Computed values

HSE gives orthorhombic disodium peroxide (Immm) a magnetization M of 0.0 Bohr magnetons per atom. r²SCAN gives N at an interstitial site (Nᵢ) in monoclinic HfSi₂O₆ (C2/c) a ΔM_tot of the cell on adding one N atom of 1 μ_B. DD-r²SCANH with spin-orbit coupling predicts that monoclinic CdAg₂GeSe₂S₂ (C2) has a computed energy band gap of 1.4 eV. HSE06+D3 gives monoclinic TaCu₃TeSe₂S (Cm) a computed minimum direct band gap of 2.73 eV, a computed electronic band gap Eg with SOC included of 2.04 eV, a density of 6.53 g cm⁻³ and an energy relative to competing phases of 47 meV atom⁻¹. r²SCAN+rVV10 gives triclinic K₂SiSe₃ (P1̄) a Wulff shape elongation of 1.15, a flatness of the equilibrium crystal habit of 1.29, a fraction of the Wulff shape covered by the predominant {hkl} family of 21 %, a mean surface energy of the equilibrium morphology of 0.25 J/m2, an energy of formation of a 5 nm nanocrystal of -1.066 eV atom⁻¹ and a sphericity of the Wulff shape of 0.898. r²SCAN predicts that SrTa2Sb2O9 (Fmm2) has a density of 7.12 g cm⁻³, an energy relative to competing phases of 34 meV atom⁻¹ and an atomization energy per atom of 6.04 eV atom⁻¹. r²SCAN+rVV10 predicts that KCr3S5 (C2/m) has a magnetization M of 0.0 Bohr magnetons per atom. HSE predicts that ZnHfN2 (Pna21) has a computed minimum direct band gap of 4.29 eV and a computed electronic band gap Eg with SOC included of 3.67 eV. r²SCAN+rVV10 gives MgZn2Te3 (Cc) an effective mass of electrons of 0.16 m_e. r²SCAN+rVV10 predicts that tetragonal Cu₃BiSe₄ (I4̄2m) has a magnetization M of 0.0 Bohr magnetons per atom. HSE predicts that orthorhombic MgCu₂SiS₄ (Pmn2₁) has a computed energy band gap of 3.1 eV. As measured, it has a band gap of 3.2 eV (orthorhombic). r²SCAN gives cubic FeV₆Si (Pm3̄) a maximum atomic magnetic moment μ_max of 1.51 μ_B, a μ0M of 0.00 T, an unsigned degree of spin polarisation at EF of 0.00 % and an energy by which FM order is favored over the best competing order of -5 meV per magnetic atom. r²SCAN gives the (112) face of D022 Pd₃Nb (I4/mmm) a specific surface energy of 1.9 J/m2. derived from HSE06, and from the study of doping limits (r²SCAN, against HSE06's band edges) gives BeGeP2 (I-42d) an energy difference between the n-type and p-type doping limits of 1.97 eV. RPBE gives the (130) face of orthorhombic BiSnLa (Cmcm) a ΔE_O (RPBE) of -2.16 eV. r²SCAN predicts that the (110) face of cubic Zn₂₆CdO₂₇ (F4̄3m) has a valence band maximum below the vacuum level of 6.1 eV.